1. Sc6RhAl2 (space group P-62m): DFT (r2SCAN) unscreened plasma energy of free electrons 2.68 eV, least unscreened plasma energy over polarisations 1.74 eV, lowest plasmon 13.36 eV, plasmonic quality −ε1/ε2 at 633 nm 0.14, sunlight absorbed by an opaque piece 46 %, daylight through a 10 nm film 37 %
2. ScZn$_{2}$Al (space group Cmcm): DFT (r2SCAN) unscreened plasma energy of free electrons 4.87 eV, least unscreened plasma energy over polarisations 4.63 eV, lowest plasmon 14.19 eV, plasmonic quality −ε1/ε2 at 633 nm 0.26, sunlight absorbed by an opaque piece 38 %, daylight through a 10 nm film 22 %
3. NbNi$_{3}$Au$_{2}$ (space group Cmmm): DFT (r2SCAN) unscreened plasma energy of free electrons 3.25 eV, least unscreened plasma energy over polarisations 2.58 eV, sunlight absorbed by an opaque piece 36 %, daylight through a 10 nm film 11 %, width of hyperbolic range 0.00 eV, mean interband ε2 from 800 to 2500 nm 47
4. TiW$_{2}$Si$_{6}$ (space group C222): DFT (r2SCAN) unscreened plasma energy of free electrons 2.51 eV, least unscreened plasma energy over polarisations 2.02 eV, lowest plasmon 21.53 eV, sunlight absorbed by an opaque piece 51 %, daylight through a 10 nm film 17 %, width of hyperbolic range 0.00 eV
5. Pt$_{5}$AgP (space group P4/mmm): DFT (r2SCAN) unscreened plasma energy of free electrons 5.49 eV, least unscreened plasma energy over polarisations 5.36 eV, plasmonic quality −ε1/ε2 at 633 nm 0.45, sunlight absorbed by an opaque piece 34 %, daylight through a 10 nm film 21 %, mean interband ε2 from 800 to 2500 nm 39
6. La$_{3}$As$_{2}$S (space group Immm): r2SCAN+rVV10 unscreened plasma energy of free electrons 3.70 eV, least unscreened plasma energy over polarisations 3.63 eV, lowest plasmon 1.22 eV, width of clear window above plasmon 0.43 eV, sunlight absorbed by an opaque piece 64 %, daylight through a 10 nm film 53 %
7. Y$_{2}$RhAl$_{4}$Ge$_{2}$ (space group I4/mmm): DFT (r2SCAN) unscreened plasma energy of free electrons 3.23 eV, least unscreened plasma energy over polarisations 2.03 eV, lowest plasmon 15.93 eV, sunlight absorbed by an opaque piece 51 %, daylight through a 10 nm film 29 %, width of hyperbolic range 0.12 eV
8. Nb3V8In (space group P3m1): DFT (r2SCAN) unscreened plasma energy of free electrons 2.49 eV, least unscreened plasma energy over polarisations 1.71 eV, lowest plasmon 11.06 eV, plasmonic quality −ε1/ε2 at 633 nm 0.02, sunlight absorbed by an opaque piece 37 %, daylight through a 10 nm film 15 %
9. La2RuRhP2O2 (space group P-4m2): DFT (r2SCAN) unscreened plasma energy of free electrons 2.78 eV, least unscreened plasma energy over polarisations 0.30 eV, lowest plasmon 0.78 eV, width of clear window above plasmon 0.00 eV, sunlight absorbed by an opaque piece 63 %, daylight through a 10 nm film 35 %
10. Cu2IrO6 (space group Pnnm): DFT (r2SCAN) unscreened plasma energy of free electrons 1.87 eV, least unscreened plasma energy over polarisations 1.33 eV, lowest plasmon 6.74 eV, plasmonic quality −ε1/ε2 at 633 nm 0.25, sunlight absorbed by an opaque piece 45 %, daylight through a 10 nm film 30 %
11. YSc$_{3}$P$_{4}$ (space group Cmmm): DFT (r2SCAN) unscreened plasma energy of free electrons 2.38 eV, lowest plasmon 0.60 eV, width of clear window above plasmon 0.26 eV, sunlight absorbed by an opaque piece 59 %, daylight through a 10 nm film 34 %, width of hyperbolic range 0.00 eV
12. CaScAg$_{2}$ (space group P4/mmm): DFT (r2SCAN) unscreened plasma energy of free electrons 5.01 eV, least unscreened plasma energy over polarisations 4.51 eV, lowest plasmon 10.74 eV, plasmonic quality −ε1/ε2 at 633 nm 0.54, sunlight absorbed by an opaque piece 37 %, daylight through a 10 nm film 45 %
13. Y$_{2}$CoCuGe$_{4}$ (space group Amm2): DFT (r2SCAN) unscreened plasma energy of free electrons 3.72 eV, least unscreened plasma energy over polarisations 2.71 eV, lowest plasmon 15.98 eV, sunlight absorbed by an opaque piece 45 %, daylight through a 10 nm film 25 %, width of hyperbolic range 0.00 eV
14. Ca2Au3Ga2 (space group C2/m): DFT (r2SCAN) unscreened plasma energy of free electrons 4.59 eV, least unscreened plasma energy over polarisations 3.30 eV, lowest plasmon 12.00 eV, plasmonic quality −ε1/ε2 at 633 nm 0.51, sunlight absorbed by an opaque piece 36 %, daylight through a 10 nm film 27 %
15. TaRuRhAl (space group F-43m): DFT (r2SCAN) unscreened plasma energy of free electrons 3.49 eV, lowest plasmon 19.38 eV, sunlight absorbed by an opaque piece 53 %, daylight through a 10 nm film 23 %, mean interband ε2 from 800 to 2500 nm 17
16. V$_{4}$Mn$_{3}$Ir (space group Pmmm): DFT (r2SCAN) unscreened plasma energy of free electrons 4.33 eV, least unscreened plasma energy over polarisations 3.92 eV, lowest plasmon 14.92 eV, sunlight absorbed by an opaque piece 43 %, daylight through a 10 nm film 22 %, width of hyperbolic range 0.00 eV
17. Ca$_{2}$ZnSn$_{2}$ (space group C2/m): DFT (r2SCAN) unscreened plasma energy of free electrons 1.80 eV, least unscreened plasma energy over polarisations 1.45 eV, lowest plasmon 12.64 eV, sunlight absorbed by an opaque piece 49 %, daylight through a 10 nm film 18 %, width of hyperbolic range 0.00 eV
18. Ba2Rh3Sn (space group R-3m): DFT (r2SCAN) unscreened plasma energy of free electrons 3.65 eV, least unscreened plasma energy over polarisations 3.48 eV, lowest plasmon 11.78 eV, plasmonic quality −ε1/ε2 at 633 nm 0.18, sunlight absorbed by an opaque piece 46 %, daylight through a 10 nm film 29 %
19. ZrVIr (space group Amm2): DFT (r2SCAN) unscreened plasma energy of free electrons 1.99 eV, least unscreened plasma energy over polarisations 1.92 eV, lowest plasmon 16.70 eV, sunlight absorbed by an opaque piece 38 %, daylight through a 10 nm film 17 %, width of hyperbolic range 0.00 eV
20. Ca$_{2}$AgIn$_{3}$ (space group Pmm2): DFT (r2SCAN) unscreened plasma energy of free electrons 5.01 eV, least unscreened plasma energy over polarisations 3.26 eV, lowest plasmon 11.09 eV, plasmonic quality −ε1/ε2 at 633 nm 0.48, sunlight absorbed by an opaque piece 36 %, daylight through a 10 nm film 28 %
21. Ni$_{4}$Zn$_{3}$Al (space group P4/mmm): DFT (r2SCAN) unscreened plasma energy of free electrons 5.98 eV, least unscreened plasma energy over polarisations 5.07 eV, lowest plasmon 15.51 eV, plasmonic quality −ε1/ε2 at 633 nm 0.57, sunlight absorbed by an opaque piece 37 %, daylight through a 10 nm film 38 %
22. Cu$_{2}$Au$_{6}$Al (space group Fmmm): DFT (r2SCAN) unscreened plasma energy of free electrons 7.49 eV, least unscreened plasma energy over polarisations 7.07 eV, plasmonic quality −ε1/ε2 at 633 nm 2.4, sunlight absorbed by an opaque piece 22 %, daylight through a 10 nm film 45 %, width of hyperbolic range 0.00 eV
23. Sb$_{3}$As$_{2}$ (space group R-3m): r2SCAN+rVV10 unscreened plasma energy of free electrons 10.37 eV, lowest plasmon 5.65 eV, plasmonic quality −ε1/ε2 at 633 nm 3.9, sunlight absorbed by an opaque piece 8 %, daylight through a 10 nm film 15 %, width of hyperbolic range 0.00 eV
24. Nb$_{2}$Ru (space group P-3m1): DFT (r2SCAN) unscreened plasma energy of free electrons 5.04 eV, least unscreened plasma energy over polarisations 4.82 eV, lowest plasmon 10.89 eV, plasmonic quality −ε1/ε2 at 633 nm 0.14, sunlight absorbed by an opaque piece 34 %, daylight through a 10 nm film 9 %
25. NaHg$_{6}$F$_{12}$ (space group R-3): DFT (r2SCAN) unscreened plasma energy of free electrons 2.33 eV, lowest plasmon 1.45 eV, width of clear window above plasmon 3.02 eV, sunlight absorbed by an opaque piece 74 %, daylight through a 10 nm film 98 %, width of hyperbolic range 0.00 eV
26. Sc$_{2}$TiNiIr$_{2}$Al$_{3}$ (space group Amm2): DFT (r2SCAN) unscreened plasma energy of free electrons 2.87 eV, least unscreened plasma energy over polarisations 2.52 eV, lowest plasmon 15.20 eV, sunlight absorbed by an opaque piece 43 %, daylight through a 10 nm film 23 %, width of hyperbolic range 0.00 eV
27. BaIr$_{4}$As$_{12}$ (space group Im-3): DFT (r2SCAN) unscreened plasma energy of free electrons 2.32 eV, lowest plasmon 22.02 eV, sunlight absorbed by an opaque piece 58 %, daylight through a 10 nm film 34 %, mean interband ε2 from 800 to 2500 nm 13
28. Hf$_{5}$NbIn$_{2}$ (space group I4/mmm): DFT (r2SCAN) unscreened plasma energy of free electrons 3.76 eV, least unscreened plasma energy over polarisations 3.44 eV, lowest plasmon 14.59 eV, plasmonic quality −ε1/ε2 at 633 nm 0.00, sunlight absorbed by an opaque piece 43 %, daylight through a 10 nm film 23 %
29. AgAl$_{2}$ (space group P3m1): DFT (r2SCAN) unscreened plasma energy of free electrons 6.40 eV, least unscreened plasma energy over polarisations 5.72 eV, lowest plasmon 14.51 eV, plasmonic quality −ε1/ε2 at 633 nm 1.2, sunlight absorbed by an opaque piece 18 %, daylight through a 10 nm film 14 %
30. Dy2NiSn6 (space group Cmmm): DFT (r2SCAN) unscreened plasma energy of free electrons 4.50 eV, least unscreened plasma energy over polarisations 2.55 eV, lowest plasmon 14.21 eV, plasmonic quality −ε1/ε2 at 633 nm 0.17, sunlight absorbed by an opaque piece 39 %, daylight through a 10 nm film 21 %
31. Hf2ZrZn (space group P4mm): DFT (r2SCAN) unscreened plasma energy of free electrons 3.99 eV, least unscreened plasma energy over polarisations 2.86 eV, lowest plasmon 16.42 eV, plasmonic quality −ε1/ε2 at 633 nm 0.12, sunlight absorbed by an opaque piece 42 %, daylight through a 10 nm film 23 %
32. Zr$_{3}$PdPt$_{2}$In$_{2}$Al (space group Amm2): DFT (r2SCAN) unscreened plasma energy of free electrons 2.89 eV, least unscreened plasma energy over polarisations 0.87 eV, lowest plasmon 14.33 eV, sunlight absorbed by an opaque piece 45 %, daylight through a 10 nm film 16 %, width of hyperbolic range 0.34 eV